DFT results

HSE06@PBE run on monoclinic InGa3Se4 (Cm) finished: calculated band gap = 1.22 eV
PBEsol+D3 run on InAl7N8 (Cm) finished: hole mass (harmonic mean over directions) = 0.944 m_e